DFT results

According to HSE06-D3(BJ)//r2SCAN+rVV10 with a ωB97M-V cluster correction, the etch step (*O)SiF3 + CH3F(g) → *OCH3 + SiF4(g) (CH3F breaking the last Si-O back bond; once the site has reacted with 1 HF) on α-quartz SiO$_2$(0001) with a silanol number of 9.7 OH/nm² (all geminal) (periodic slab with a lateral area of 1.44 nm²) (remark: not checked against measurements) has an adsorption energy ΔE$_{ads}$ of the unreacted species (more negative = more strongly bound) of -0.36 eV.
According to r2SCAN+rVV10, the band of the antisymmetric Ge-H stretch of GeH2 bonded to Ge and Si (one mode per cell) at the reacting site after the step Ge2H6(g) → Ge2H5* + H* (at neighbouring atoms of two dimers in one row (bare Si and bare Si)) on clean Si(001)-2×1 (2.4 nm² cell) (remark: not checked against measurements; the product may have lower forms) has an absolute IR intensity A per cell (E-field perpendicular to the surface) of 5.4 km/mol.